DFT results

Q: What does r2SCAN+rVV10 give for the (041) TaNiS5 surface (Cmcm) (S-terminated, with half a plane of Ni and S beneath)?
A: The E_surf is 0.36 J m⁻².

Task: estimate the r2SCAN result for the (103) SrRu2As2 surface (I4/mmm) (Ru-terminated, with As beneath).
Answer: E_surf 1.15 J m⁻²

Task: estimate the r2SCAN+rVV10 result for the (10-1) ordered Sb2Se1.5S1.5 surface (P21/m) (Se-terminated, with Se beneath).
Answer: E_surf 0.27 J m⁻²

Q: What does r2SCAN+rVV10 give for the (011) Ba2SiP2 surface (P21/c) (Ba-terminated, with BaP beneath)?
A: The E_surf is 0.72 J m⁻².

Task: estimate the r2SCAN result for the (001) surface of TiPd3Al (Cmcm) (ending in TiPd3Al over TiPd3Al).
Answer: E_surf 1.59 J m⁻²

Task: estimate the r2SCAN result for the (11-20) Cs3(B12H12)Cl surface (R-3m) (terminated by half a plane of Cs, with 2 H beneath).
Answer: E_surf 0.19 J m⁻²

Q: What does r2SCAN give for the (100) CdZnGe2P4 surface (I-4) (terminated by 2 P, with CdZnGe2 beneath)?
A: The E_surf is 0.81 J m⁻².

Q: What does r2SCAN give for the (10-11) La5Pb3 surface (P63/mcm) (La-terminated, with Pb beneath)?
A: The E_surf is 0.84 J m⁻².

Q: What does r2SCAN give for the (001) Sc5ZrIn6 surface (Immm) (Sc2In2-terminated, with ScZrIn2 beneath)?
A: The E_surf is 1.05 J m⁻².

Task: estimate the r2SCAN+U result for the (100) surface of Mg3Fe2O7 (Cmc21) (ending in O over Mg).
Answer: E_surf 1.15 J m⁻²

Q: What does r2SCAN give for the (101) TbMgSn surface (I4/mmm) (terminated by half a plane of Mg, with Tb beneath)?
A: The E_surf is 1.34 J m⁻².

Q: What does r2SCAN give for the (0001) GdRh3B2 surface (P6/mmm) (terminated by half a plane of Rh, with GdB2 beneath)?
A: The E_surf is 2.10 J m⁻².

Q: What does r2SCAN give for the (10-10) BiRuSbO6 surface (P-31c) (terminated by Sb (out of RuSb), with half a plane of O, half a plane of O, Ru (out of RuSb) and Bi2O4 beneath)?
A: The E_surf is 0.81 J m⁻².

Q: What does r2SCAN give for the (001) surface of Ca3Si2O7 (tricalcium disilicate) (P21/c) (O-terminated, with Ca and SiO2 beneath)?
A: The E_surf is 0.96 J m⁻².

Task: estimate the r2SCAN result for the (001) AgRh(SO4)2 surface (C2/m) (terminated by half a plane of Ag, with O beneath).
Answer: E_surf 0.40 J m⁻²

Q: What does r2SCAN give for the (10-1) Sc2Se2S surface (C2/m) (Sc2Se2S-terminated, with Sc2Se2S beneath)?
A: The E_surf is 0.49 J m⁻².

Task: estimate the r2SCAN result for the (001) surface of CuZn2AlSe4 (I-42m) (ending in half a plane of Zn over 2 Se).
Answer: E_surf 0.57 J m⁻²

Q: What does r2SCAN give for the (0001) surface of SnTa3S6 (P63/mcm) (ending in half a plane of Sn over 3 S)?
A: The E_surf is 0.17 J m⁻².

Q: What does r2SCAN give for the (110) C15 HfNi2 surface (terminated by half a plane of Ni, with HfNi beneath)?
A: The E_surf is 2.34 J m⁻².

Q: What does r2SCAN give for the (001) YAg(CO3)2 surface (C2/c) (O-terminated, with O and CO beneath)?
A: The E_surf is 0.53 J m⁻².

Q: What does r2SCAN give for the (210) TaNiP surface (Pnma) (P-terminated, with Ta beneath)?
A: The E_surf is 1.72 J m⁻².

Q: What does r2SCAN give for the (11-2) Sc6CP2Se3 surface (C2/m) (Sc-terminated, with Sc4CP2Se3 beneath)?
A: The E_surf is 0.69 J m⁻².

Task: estimate the r2SCAN result for the (11-1) surface of Lu2O2(O2) (C2/m) (O-terminated, with O and Lu beneath).
Answer: E_surf 1.07 J m⁻²

Task: estimate the r2SCAN+rVV10 result for the (10-1) Ba4Pt surface (P2/m) (Ba-terminated, with Ba beneath).
Answer: E_surf 0.41 J m⁻²

Q: What does r2SCAN give for the (100) BaPdAuIn2 surface (P4/nmm) (BaPdAuIn2-terminated, with BaPdAuIn2 beneath)?
A: The E_surf is 0.75 J m⁻².

Task: estimate the r2SCAN result for the (101) SrAu2O4 surface (I41/a) (terminated by half a plane of Au, with Sr beneath).
Answer: E_surf 1.71 J m⁻²

Q: What does r2SCAN give for the (012) BaAu2P4 surface (Fddd) (Au-terminated, with P beneath)?
A: The E_surf is 0.64 J m⁻².

Task: estimate the r2SCAN+rVV10 result for the (100) anti-Th3P4-type La4Sb3 surface (terminated by half a plane of Sb, with 2 La beneath).
Answer: E_surf 1.10 J m⁻²

Task: estimate the r2SCAN+U result for the (100) surface of FeNbO4 (iron(III) niobate) (C2/m) (O-terminated, with Nb beneath).
Answer: E_surf 1.09 J m⁻²

Task: estimate the r2SCAN+rVV10 result for the (210) NaCl-type strontium sulfide surface (terminated by half a plane of SrS, with SrS beneath).
Answer: E_surf 0.88 J m⁻²

Task: estimate the r2SCAN result for the (001) SrHfV2O8 surface (C2/m) (terminated by half a plane of Sr, with O beneath).
Answer: E_surf 0.65 J m⁻²

Q: What does r2SCAN+rVV10 give for the (20-1) surface of Sb3Se4 (C2/m) (ending in Se over Sb, Se and Sb)?
A: The E_surf is 0.27 J m⁻².